Computed values

[CCSD(T)//PBE0-D3(BJ)] gas-phase reaction Fe(CO)4(thf) → Fe(CO)3(thf) + CO, thf: tetrahydrofuran (remark: a ground state's spin is unsure; a large T1 diagnostic; the program warned about an electronic state): bond dissociation enthalpy (BDE) at 298 K = 128.1 kJ mol⁻¹
[ωB97M-V//PBE0-D3(BJ)] the gas-phase reaction RuI → Ru + I (remark: not checked against measurements; spin-orbit coupling is treated only roughly): bond dissociation enthalpy (BDE) at 298 K = 262.8 kJ mol⁻¹, Gibbs free energy of reaction at 298 K and 1 bar = 234 kJ mol⁻¹, Gibbs free energy of reaction at 500 K and 1 bar = 214 kJ mol⁻¹, Gibbs free energy of reaction at 700 K and 1 bar = 194 kJ mol⁻¹
[r2SCAN-D4//PBE0-D3(BJ)] gas-phase reaction ZnCl2(thf) → ZnCl2 + THF, thf: tetrahydrofuran (remark: not checked against measurements): bond dissociation enthalpy (BDE) at 298 K = 74.5 kJ mol⁻¹
[PBE0-D3(BJ)] the gas-phase reaction WCl4(NH2)2 → WCl3(NH2)2 + Cl: bond dissociation enthalpy (BDE) at 298 K = 208.6 kJ mol⁻¹, ΔrS(298 K, 1 bar) = 146 J/(mol K)